Computed values

r2SCAN ΔSCF on HSE06 geometries run on SiO2/Si(001) (model 2), Si atom (bonded to 3 O at 1.61 to 1.65 Å and 1 Si at 2.56 Å; 1.3 Å from the defect's centre; 1.5 Å into the amorphous SiO2 from the interface) at an O vacancy (charge 0; 0.2 Å into the amorphous SiO2 from the interface) in a stack (remark: atoms' shifts narrowly missed their lab check; one small model of the interface; the frozen core made Si's shifts 12% too large in test molecules; includes this model's interface dipole) finished: binding-energy shift of the Si 2p photoemission line from its mean position in the defect-free Si interior = 2.98 eV